First-principles data

nickel monoaluminide [Pm-3m], vacancy-mediated platinum diffusion, on the Ni sublattice, in a pair with one Ni vacancy / optB86b-vdW on r2SCAN geometries (remark: not checked against measurements; activation energies built on it missed their lab check) / activation energy for migration in three dimensions: 2.75 eV / maximum saddle-point energy of the dopant-moving jumps, with the lowest dopant–vacancy pair as zero: 2.75 eV
gas-phase dissociation GeCl3(NMe2) → GeCl2(NMe2) + Cl / ωB97M-V//ωB97X-D3(BJ) (remark: not checked against measurements) / bond dissociation energy (BDE) at 0 K: 3.78 eV
hafnium osmium germanide (HfOsGe) [P-62m], r2SCAN lattice parameters and atomic positions / PBEsol + Boltzmann transport with a constant mean free path (remark: the same calculation in r2SCAN missed its lab check; a component's sign depends on the scattering that is assumed; so anisotropic that a polycrystal's value can lie far from the mean) / low-field ordinary Hall constant at 295 K for a field applied along the a direction (positive if hole-like): -1.62 ×10⁻¹⁰ m³/C / weak-field ordinary Hall constant at 295 K for a c-axis field (positive if hole-like): -21.0 ×10⁻¹⁰ m³/C / direction-averaged ordinary low-field Hall coefficient R_H at 295 K (negative for electrons): -8.08 ×10⁻¹⁰ m³/C
amorphous InGaZnO4 of low density (5.53 g/cm³), Zn atom (bonded to 4 O; 3.37 Å from the defect) at interstitial H (charge +1; as a hydroxyl; nearest metals Zn at 2.5 Å, Zn at 2.5 Å, In at 2.8 Å, Zn at 3.4 Å and In at 3.5 Å) / DFT (r2SCAN) (remark: such values missed their lab check; a learned potential made the glass) / ⁶⁷Zn quadrupolar coupling constant C_Q: 45.5 MHz / quadrupole asymmetry parameter η: 0.46
hafnium tungsten silicide (HfWSi) [Pnma], relaxed using the r2SCAN functional, b the shortest axis and c the longest / r2SCAN with spin–orbit coupling / Fermi velocity averaged over the Fermi surface: 4.06 ×10⁵ m/s
Si(100)-(2×1), with one Cl on each dimer atom, etch step (*O)2(*SiCl)SiCl + HCl(g) → (*O)(*SiCl)SiCl2 + *OH (HCl breaking the Si-O back bond; O inserted in two of its back bonds), 1.18 nm² cell / HSE06-D3(BJ)//r2SCAN+rVV10 (remark: r2SCAN+rVV10 missed its lab check on barriers) / activation energy E_a with respect to the adsorbed reactant state: 1.54 eV / relative TS energy (separated reactants = 0): 1.37 eV / reverse barrier: 1.06 eV / overall forward barrier (maximum energy rise between any two states in reaction order): 1.54 eV
ion-pair production in the gas phase (e + YCl2 → YCl⁺ + Cl⁻ + e) / ωB97M-V//ωB97X-D3(BJ) (remark: not checked against measurements) / thermochemical onset at 0 K: 7.88 eV
H/4H-SiC(0001) (one H on every first-layer Si), reaction Si-H* + MoO2Cl2 → Si-(MoO2Cl2·H)*, slab cell with a surface area of 0.98 nm² / r2SCAN+rVV10 (remark: on the hexagonally stacked one of this polytype's two terraces) / length of the new H-Mo bond in the product: 1.68 Å / length of the new O-Si bond in the product: 1.66 Å